Al0.1875Ga0.8125N/In0.25Al0.75N on Al0.1875Ga0.8125N(0001) / HSE06+SOC / calculated first layer's gap 3.60 eV / calculated second layer's gap 3.57 eV
In0.8125Ga0.1875As/GaAs0.5Sb0.5 on In0.625Al0.375As(001) / HSE06+SOC / calculated first layer's gap 0.412 eV
In0.25Ga0.75Sb/In0.0625Ga0.9375As0.5Sb0.5 on In0.8125Al0.1875As(001) / HSE06+SOC / calculated first layer's gap 0.455 eV
Al0.8125Ga0.1875N/In0.25Al0.75N on Al0.5625Ga0.4375N(0001) / HSE06+SOC / calculated first layer's gap 4.96 eV
GaN/InAlN (In fraction 0.1875) heterostructure, coherently strained to (10−10)-oriented GaN / HSE06+SOC / calculated first layer's gap 3.22 eV
InAlN (In fraction 0.25)/GaN heterostructure, coherently strained to (0001)-oriented GaN / HSE06+SOC / calculated first layer's gap 3.57 eV / calculated second layer's gap 3.22 eV